At the level of a mean-field microkinetic model on rev-vdW-DF2 (worse than guessing on published processes), thermal ALD of Co on Co(0001) from Co(EtCp)2 and H2O2 (doses: 10 Pa for 2 s then 100 Pa for 10 s, with 5 s purges) (remark: this model missed its lab check; may miss an oxide, with no Hubbard U; the model has no sink for the precursor's carbon, so any that stays limits growth; saturation is unsure, as dense layers rebuild the surface; rests on which adsorbates are assumed to crowd each other; the precursor may go on decomposing, so the real window may end far lower; the film may be impure; near this end, the cycles swing, perhaps falsely, and their mean is taken) shows a lowest temperature of the ALD window (scanned from 50 to 400 °C) of 250 °C.
At the r2SCAN level, the Sn_Ga-F_i complex in hexagonal gallium nitride (charge 0, Cs symmetry, local vibrational mode: the 4th highest of 6, mainly a stretch of Sn-F, in a phonon gap) shows a share of the mode's kinetic energy (on an N 2.48 Å from the defect's F, the higher in share of 2 such) of 0.03, a share of the mode's kinetic energy (on an N 2.48 Å from the defect's F, the lower in share of 2 such) of 0.02 and an angle of the motion from the c axis (for the defect's F) of 70 degrees.